Simulation summary

| crystal | symmetry | system | theory | remark | result |
|---|---|---|---|---|---|
| tetragonal (P42/nmc) Hf0.5Zr0.5O2:Y with Y at a cation-site fraction of 6.25% and compensating V_O at an O-site fraction of 1.56% | - | ε_xx = ε_yy = +3% referred to the polar phase's (111) plane, this phase's own lowest-energy orientation, one SQS realization, Hf15Zr15Y2O63 | DFT-LDA | the same calculation in r2SCAN+rVV10 missed its lab check; the tetragonal cell is distorted, and is tetragonal only on average | ΔE relative to the polar Pca2_1 film -18.7 meV per formula unit |
| (2×2)-O/Ru(0001) (0.25 ML, hcp hollow) | - | Al atom (in C2H6Al; bonded to 2 C, and to O and 2 Ru of the surface) of reacted AlMe3 (split into C2H6Al (on O and Ru) and CH3 (on Ru)), θ = 0.99 nm⁻² | PBEsol ΔSCF on r²SCAN+rVV10 geometries | its lab check passed, but had no case like this; its calibration, in a metal, may not carry over; other products may be lower | Al 2p3/2 binding energy (referenced to the Fermi level, calibrated to one measured line) 72.82 eV |
| aqueous Si–N bond cleavage in Si(NHSiH3)2F-NHSiH3 (Si3N4 cluster model) by H2O with the assistance of H3PO4 | - | 3 extra explicit H2O, [etchant] = 1 M, associative pathway | ωB97M-V/SMD//B3LYP-D4 | this method missed its lab check; ωB97M-V's Si-N barriers are far below those from measured etch rates | ΔE‡_elec(gas) contribution to ΔG‡ (25 °C) 75.9 kJ mol⁻¹; continuum solvation correction ΔΔG_solv to the free-energy barrier at 25 °C -5.8 kJ mol⁻¹; vibrational zero-point term in the activation Gibbs energy at T = 25 °C -11.5 kJ mol⁻¹; ΔH_therm contribution to ΔG‡(25 °C) -4.0 kJ mol⁻¹; entropy correction (-TΔS) to the Gibbs activation energy at 25 °C 7.5 kJ mol⁻¹ |
| gas-phase dissociation Mo(NtBu)(NH2)2⁺ → Mo(NH2)2 + NtBu⁺ (rearranged) | - | - | ωB97M-V//ωB97X-D3(BJ) | not checked against measurements | dissociation energy D_0 4.29 eV |
| isolated neutral Na–Cr atom pair | - | lowest state identified, spin-unrestricted SCF | scalar-relativistic r²SCAN | - | net number of unpaired electrons at 1 Å 3; net number of unpaired electrons at 1.1 Å 3; net number of unpaired electrons at 1.2 Å 5; net number of unpaired electrons at 1.3 Å 5; net number of unpaired electrons at 1.4 Å 5; net number of unpaired electrons at 1.5 Å 5 |
| GeH4 on the clean bixbyite In2O3(111) surface | - | coverage 0.56 per nm², reacted: split into GeH3 (on O) and H (on O), 1 Ge-H bond opened | RPBE-D3//r²SCAN+rVV10 | not checked against measurements; electrons probably enter the slab's conduction band, so it's sensitive to the cell and method; other products may be lower | reactive adsorption energy from the gas (negative if exothermic) -0.80 eV |
| diamond cubic Si | Fd-3m | Co migration by the interstitial mechanism, path: the lowest for long-range travel, charge +1 | r2SCAN meta-GGA | this method missed its lab check | volume of migration, defined as +∂E_m/∂p 4.3 Å3; minimum ∂E_m/∂ε_biax over orientations, (001) plane, tensile strain positive -47 meV/%; maximum ∂E_m/∂ε_biax over orientations, (001) plane, tensile strain positive -21 meV/%; lowest (signed) strain coefficient of the migration energy among orientations, under uniaxial tension along [110] -31 meV/%; maximum strain derivative of the migration barrier over orientations, uniaxial stress along [110] (tensile strain positive) -10 meV/% |
| Pca2_1 ZrO2 (101) slab in vacuum (8 cation layers) | - | polar c axis, F⁻ adsorption on the positive face and F-for-O substitution on the negative face, 2 of each per 37 Å² surface cell | HSE06 on r²SCAN+rVV10 geometries | not checked against measurements | bulk energy difference ΔE, parent phase minus monoclinic (P21/c) phase 62.7 meV per cation; difference in vacuum energy level, positively poled face minus negatively poled face 1.88 eV; ionisation potential shift relative to the clean slab (measured from the bulk valence band maximum, averaged over the two faces) -0.06 eV |
| rock-salt MgO | - | boron–nitrogen defect pair (BMg–NO), lowest-energy configuration for each charge state | r2SCAN meta-GGA | not checked against measurements | P_min (q = 0), lowest principal value of the elastic dipole tensor P_ij (P > 0 for expansion) -0.7 eV; median of the three elastic dipole tensor eigenvalues for the defect with charge 0 (positive when the crystal tends to expand) 1.4 eV; largest principal value of the elastic dipole tensor in charge state 0 (positive for lattice expansion) 8.6 eV |
| amorphous In-Ga-Zn-O (In:Ga:Zn = 1:1:2) | - | O atom (neighbours Zn at 1.95 Å (which has 4 O), Zn at 1.98 Å (4 O), Zn at 1.98 Å (4 O), In at 2.24 Å (4 O); 3.75 Å from the defect) at an O vacancy (charge +1; the missing O was bonded to 2 In and 1 Ga; nearest metals In at 2.1 Å, Ga at 2.5 Å, In at 2.6 Å, Zn at 3.1 Å and In at 4.0 Å) | LAK on r²SCAN geometries | not checked against measurements; a learned potential made the glass; this form is never the stable one in HSE06 | ¹⁷O a_iso -66.6 MHz; ¹⁷O HFC tensor principal value of least magnitude -53.8 MHz; intermediate-magnitude principal component of the oxygen-17 hyperfine interaction -53.9 MHz; largest-magnitude principal value of the ¹⁷O hyperfine tensor -92.0 MHz |
| Fe(C6H4NO2)(H2O)4²⁺ (aq) | - | octahedral, sextet, ligand bound by 1 carboxyl O and 1 ring N; ligand, in any protonation state: picolinate | B3LYP-D4/C-PCM with no outer waters | - | harmonic wavenumber of the highest-frequency mode 3797 cm⁻¹ |
| IrSi | Pnma | randomly placed Si atoms on Ir sites, 12.0 per 100 lattice sites, or 24% of the Ir sites | DFT (PBEsol) | a cell changed shape, which a film might not allow | minimum interatomic distance r_min for Ir-Ir pairs 2.70 angstrom; shortest Ir–Si distance 2.29 angstrom; minimum interatomic distance r_min for Si-Si pairs 2.28 angstrom |
| amorphous SiO2 with 1.4 free OH per nm² | - | one impact of a neutral 50 eV Ar atom, incident at 30° from the normal, on a line that passes 1.84 Å from O 1.0 Å below the top and 1.53 Å from O 2.8 Å below the top, slab at 0 K, depths below the host's highest atom, negative above it | r²SCAN molecular dynamics | one trajectory, not a mean; a learned potential made the glass | increase in potential energy at t = 0.8 fs -0.01 eV; increase in potential energy at t = 5 fs 0.08 eV; increase in potential energy at t = 9.2 fs 0.61 eV; increase in potential energy at t = 13.4 fs 1.96 eV; increase in potential energy at t = 17.7 fs 2.65 eV; increase in potential energy at t = 22.1 fs 2.11 eV |
| regular Al–O bond near the amorphous Al2O3/bixbyite In2O3(001) heterojunction | - | 0.4 Å into the amorphous Al2O3 from interface 1, total charge 0, reaction: Al-O + H2O → Al-OH + H-O | RPBE + transition-state theory with a kT/h prefactor | one path at one site in one model; the bonds that change differ from those named; not checked against measurements | log10 of the ZPE-corrected forward rate constant in s⁻¹ at 125 °C -1.1; log10 of the ZPE-corrected forward rate constant in s⁻¹ at 400 °C 4.8; zero-point-corrected log10 of the reverse reaction rate in s⁻¹ at 125 °C 0.2; zero-point-corrected log10 of the reverse reaction rate in s⁻¹ at 400 °C 5.6 |
| isolated neutral He–Pt atom pair | - | lowest state identified, spin-unrestricted SCF | scalar-relativistic r²SCAN | - | net number of unpaired electrons at 2.4 Å 2; net number of unpaired electrons at 2.6 Å 2 |
| tetragonal (P42/nmc) Hf0.5Zr0.5O2:Lu with Lu at a cation-site fraction of 18.8% and compensating V_O at an O-site fraction of 4.69% | - | zero external stress, random alloy modelled by one Hf13Zr13Lu6O61 SQS | r2SCAN meta-GGA | not checked against measurements; the tetragonal cell has distorted in this method; nearer to cubic than to tetragonal | shortest pseudocubic lattice parameter 5.117 angstrom; middle pseudocubic lattice parameter 5.134 angstrom; largest pseudocubic lattice parameter 5.135 angstrom |